First-principles data

manganese cobalt germanide Mn₂CoGe (Imm2, No. 44), dilute solid solution of gallium; DFT-r2SCAN (remark: it replaces Ge; with a chemical potential of -0.23 eV for the replaced atom); enthalpy of dissolution of the solute from its elemental form: -0.66 eV